Co₃Ir (Pm3̄m, No. 221) was studied in r2SCAN, where its density equals 12.70 g/cm^3, its mean nearest-neighbor separation equals 2.574 Å, its lattice parameter a equals 3.640 Å and its ⟨d⟩ from the Co site to its 12 NNs equals 2.574 Å.